First-principles data

r2SCAN meta-GGA gives tetragonal RuRh2Zn [#123] a σ_abs/V for a small spherical nanoparticle in water at λ = 400–700 nm of 7.7 μm²/μm³ and a σ_abs/V for a small spherical nanoparticle in water at λ = 700–1350 nm of 2.3 μm²/μm³.
r²SCAN+rVV10 predicts that Bi-IV has an ε″ (interband, 0.5 eV) of 119, an ε″ (interband, 0.75 eV) of 99, an ε″ (interband, 1 eV) of 72, an ε″ (interband, 1.25 eV) of 52, an ε″ (interband, 1.5 eV) of 45 and an ε″ (interband, 2 eV) of 29.
r²SCAN+rVV10 gives La4AlTe3 [P2/c] a formation enthalpy of -1.46 eV/atom.
r²SCAN shifted to the HSE06 gap + spin-orbit coupling predicts that RbK2Tl2Cl5 [Immm] has a zero-frequency electronic refractive index of 1.79, a clamped-ion dielectric permittivity ε(∞) of 3.22, a n(589 nm) of 1.85, a long-wavelength birefringence of 0.030, a birefringence at 589 nm of 0.041 and an Abbe's number of 20.